Calculated properties

## the aqueous cleavage of the Si-O bond of Si(OH)3-OSi(OH)3 (a cluster model of SiO2) by water (helped by NH4⁺), 3 further explicit waters, etchant at 1 mol/L, associative path
LC-ωPBE-D3(BJ)/SMD//B3LYP-D4 results
remark: this method missed its lab check; the change with temperature is unreliable
log10 of the pseudo-first-order Eyring rate constant per bond in s⁻¹ at 80 °C and 1 mol/L etchant: -1.3

## TiCl4 adsorbed on bare zinc-blende ZnS(110), coverage 0.82 per nm², intact
RPBE-D3//r2SCAN+rVV10 results
remark: the same calculation in r2SCAN+rVV10 missed its lab check
adsorption energy, negative when adsorption is favourable: -0.48 eV

## InGaZnO4 in a low-density amorphous state at 5.24 g/cm³, defect-free, quenched sample 8
LAK ΔSCF on r2SCAN geometries results
remark: such values missed their lab check; a learned potential made the glass
offset of the average oxygen 1s minus indium 3d binding-energy difference from the crystalline In2O3 value: 0.05 eV
average O 1s − Ga 2p core-level binding energy difference minus that of crystalline β-Ga2O3: -0.22 eV
offset of the average oxygen 1s minus zinc 2p binding-energy difference from the crystalline ZnO value: -0.34 eV

## polar orthorhombic (Pca21) Hf0.5Zr0.5O2 with Gd on 6.25% of the cation sites and compensating vacancies on 1.56% of the O sites, (111) film at -1% biaxial strain, one quasi-random Hf15Zr15Gd2O63 cell, uniform polarization reversal through the tetragonal structure
HSE06 on r2SCAN+rVV10 geometries results
remark: not checked against measurements; the tetragonal structure is distorted
transition-state energy for polarization switching, relative to the initial polar state: 48.4 meV per formula unit

## gaseous PbI3, name: lead triiodide
binary-encounter-Bethe (BEB) theory on Hartree-Fock orbitals with an ωB97M-V threshold results
remark: not checked against measurements; too low, as an outer core shell is left out
σ_max (total electron-impact ionization): 19.5 Å²
electron impact energy at maximum σ_ion: 52 eV

## 4H-SiC(0001), with one H on each top Si atom, band of the Hf-Cl stretch of Cl bonded to Hf (mixed with the motion of the slab's own bonds; 2 modes per cell) at the reacting site after the step Si-H* + HfCl4 → Si-HfCl3* + HCl, 1.0 nm² cell
GGA-PBEsol results
remark: not checked against measurements; the product may have lower forms; less sure, as it couples to atoms that were held
absolute IR intensity A per cell (E-field perpendicular to the surface): 17 km/mol

## tetragonal (P4mm) BaTiO3(001) sandwiched between short-circuited Pt(001) electrodes, 21 cation planes thick, ending in BaO, fcc Pt strained to fit the film, abrupt single-domain model
TASK on r2SCAN+rVV10 geometries results
remark: the same calculation in r2SCAN+rVV10 missed its lab check; includes any change in the interface's bonding
n-type SBH difference between polarization states (away from minus toward the electrode): -0.52 eV

## antipolar Pbca-HfO2 with 3.12% of the host cations replaced by calcium and 1.56% of the oxygen sites left vacant to compensate, clamped to the polar phase's (111) plane at +3% biaxial strain, in its own lowest orientation, one quasi-random Hf31CaO63 cell
GGA-PBEsol results
remark: not checked against measurements
min(a_pc, b_pc, c_pc): 5.081 angstrom
intermediate pseudocubic lattice parameter: 5.117 angstrom
longest edge of the pseudocubic cell: 5.294 angstrom

## gas-phase reaction AuMe3(PMe3) + H2O → AuMe2(OH)(PMe3) + CH4
CCSD(T)//PBE0-D3(BJ) results
remark: not checked against measurements; the barrier from the reactants' complex may be much higher
one-step activation enthalpy at 298 K relative to the separated reactants: 139.5 kJ/mol

## self-trapped holes (peroxide, charge state +2) in amorphous In-Zn-O (In:Zn = 1:1), on atoms within a few Å of an O site at the top of the valence band, originally bonded to Zn at 1.90 Å, Zn at 1.92 Å, In at 2.13 Å, Fermi level at the conduction band minimum, against the perfect film
HSE06 (relaxed in HSE06) results
remark: a learned potential made the glass; not checked against measurements, and a related check on crystals missed; one site in one model; includes a lasting rearrangement of the glass
formation energy of the defect in the +2 charge state: 2.53 eV

## parallel bilayer of CdI2-type PbCl2 on InSe with its upper layer shifted 7/12 of the cell's long diagonal from AbbA AbC stacking, sites lettered from the bottom, anions in capitals, strained to a common lattice, AbbA BcA is at 1/3
r2SCAN+rVV10 results
remark: not checked against measurements
stacking energy ΔE referenced to AbbA BcA: 5.85 meV per unit cell
distance from the top atomic plane of the lower layer to the bottom atomic plane of the upper layer: 3.067 angstrom
potential step ΔV (upper minus lower vacuum): 34.2 mV

## a-In–Ga–Zn–O with cation ratio In:Ga:Zn = 1:4:1, Ga atom (bonded to 4 O at 1.83 to 1.92 Å), defect-free, quenched sample 2
HSE06 on r2SCAN geometries results
remark: such values missed their lab check; a learned potential made the glass; the sign means little, as η is near 1
C_Q (e²qQ/h) of ⁷¹Ga: -21.4 MHz

## Cu (Fm-3m), Al-Mn complex formed by replacing two Cu atoms with one Al and one Mn, 108-site supercell
r²SCAN results
remark: not checked against measurements; only an order of magnitude, with no vibrational entropy
log10 of the equilibrium association constant K = [XY]/([X][Y]) in dilute solution at 100 °C (pair and free-solute concentrations per host atom): 1.1
log10 of the equilibrium association constant K = [XY]/([X][Y]) in dilute solution at 400 °C (pair and free-solute concentrations per host atom): 0.9

## reaction cyclo[CH2CH2CH2CHCH]* → cyclo[CH2CH2CHCHCH]* + H* on Si-terminated hexagonal MoSi2(10-11)
optB88-vdW//rev-vdW-DF2 results
remark: not checked against measurements
energy of reaction with all species adsorbed separately: 0.50 eV

## gas-phase reaction cyclo[CH2CH2CH2CH2CHCH] → cyclo[CCHCH2CH2CH2CH] + H2
PBE0-D3(BJ) results
remark: not checked against measurements
molar enthalpy of reaction at 298 K: 307.6 kJ/mol
Δ_rS(298 K, 1 bar): 135 J/(mol K)

## gas-phase reaction C6H5NH2 + cyclo[OSiH2OSiH2OSiH2] → C6H5NHSiH2OSiH2OSiH2OH, second reactant: a molecular model of a siloxane ring of three Si; surface modeled: silica
PBE0-D3(BJ)//ωB97X-D3(BJ) results
remark: not checked against measurements
Δ‡H at 298 K (singlet PES, referenced to separated reactants): 109.1 kJ/mol